NaAg3H4 (space group Pmmm) by PBE -> E_f 0.23 eV per atom
BeZn3Hg3S7 (space group R3m, no. 160) by LDA -> E_f -0.59 eV per atom